Simulation summary

[HSE06] Cs2PdAuO4 in Amm2, neutral vacancy on the Pd sublattice, 32-atom cell, from the pure elements (remark: doubtful: it includes the strain energy of another functional's geometry): E_f = 5.12 eV
[r2SCAN+rVV10] FePt2Ni2 in R3m, (11-20) facet, 6.6 Å film: net spin moment = 1.15 Bohr magnetons per atom
[TM] Zr3Ti3Ge2P in P-62m: N(E) within ~0.4 eV of EF = 0.480 states/eV per atom
[HSE06] Pb5SSe2Te2 in I4mm, (010) facet, 9.3 Å film: surface energy per unit area = 0.18 J m⁻²
[PBEsol] tetragonal WB, (100) facet, 7.8 Å film: E_vac − EF = 4.78 eV
[optB88-vdW] Mg2SiO4 in Cmc21, Lu incorporated on the Mg sublattice (4-fold site), 1 in 12 (remark: doubtful: it includes the strain energy of another functional's geometry): substitutional energy = 1.30 eV
[r2SCAN-L] V2MoSi2 in P4/mbm (remark: doubtful: it includes the strain energy of another functional's geometry): E_f = -0.38 eV atom⁻¹
[HSE06] Sr7CaNi4 in P1: calculated bandgap = 0.00 eV